Simulation summary

| Compound | Space group | Case | Functional | Lowest q = 0 optical phonon frequency ν$_{opt}$ (minus sign if imaginary) [cm⁻¹] |
|---|---|---|---|---|
| In$_{2}$Ga$_{2}$SSe$_{3}$ | P3m1 | (0001) in-plane biaxial strain of +4.5% | PET-OMat-S+D3(BJ) (machine-learned potential) | 19.88 |